{"compound": "Au1 Ir1 Zn2", "space_group": "Cmmm", "method": "r²SCAN", "magnitude of C_Q(Au) [MHz]": 334, "max. NQR freq. (Au) [MHz]": 169}
{"compound": "Ir1 Sr2 Zn7", "space_group": "P4̄m2", "method": "r²SCAN", "magnitude of C_Q(Ir) [MHz]": 91.7, "max. NQR freq. (Ir) [MHz]": 45.9}
{"compound": "Ge1 Ir1 Zr1", "space_group": "Pnma", "method": "r²SCAN", "magnitude of C_Q(Ir) [MHz]": 163, "max. NQR freq. (Ir) [MHz]": 87.6}
{"compound": "Co4 Fe3 Ir1", "space_group": "P4/mmm", "method": "r²SCAN", "magnitude of C_Q(Ir) [MHz]": 39.3, "max. NQR freq. (Ir) [MHz]": 19.7}